compound & symmetry & system & method & DOS near E$_{F}$ (about ±0.4 eV) [states/eV per atom] \\
\hline
LaRuSn & C2/m & - & r2SCAN+SOC & 0.462 \\
Au2AgAl & P4/mmm & - & SCAN+rVV10 & 0.270 \\
Ta$_{3}$MoN$_{2}$ & P3m1 & - & AM05 & 0.512 \\
PtAgCuAl$_{3}$ & Pmm2 & Pt$_{\mathrm{Ag}}^{0}$, 24-atom simulation cell & r2SCAN+SOC & 0.379 \\